| Formula | Theory | Remark | Result |
|---|---|---|---|
| BH<sub>2</sub>OC(CH<sub>3</sub>)(CHC(CH<sub>3</sub>)(O))* → BHOC(CH<sub>3</sub>)(CHC(CH<sub>3</sub>)(O))* + H* on Mo(111) | harmonic transition-state theory on rev-vdW-DF2 | this method missed its lab check on barriers | log10 of the rate constant of the forward reaction in s⁻¹ at 200 °C 13.0; log10 of the rate constant of the forward reaction in s⁻¹ at 300 °C 13.1; log10 of the rate constant of the forward reaction in s⁻¹ at 400 °C 13.1; base-10 logarithm of the per-site reverse rate constant in s⁻¹ at 300 °C and unit coverages 8.6; log10 of the reactive sticking probability at 300 °C 0.0 |
| the reaction SiBrI3* → SiI3* + Br* on Si-terminated tetragonal MoSi2(112) | harmonic transition-state theory on RPBE//rev-vdW-DF2 | the reactant is unbound in this method, so this means little | log10 of the rate constant of the forward reaction in s⁻¹ at 200 °C 11.7; log10 of the rate constant of the forward reaction in s⁻¹ at 300 °C 11.9; log10 of the rate constant of the forward reaction in s⁻¹ at 400 °C 12.1 |